{"compound": "Y₅NiBi₂", "space_group": "Pnma", "system": "(001) surface plane, non-spin-polarized", "method": "PBEsol", "surface energy σ [J/m2]": 0.88}
{"compound": "AgHgAl", "space_group": "P-3m1", "system": "(0001) surface plane", "method": "r²SCAN", "vacuum work function [eV]": 4.46}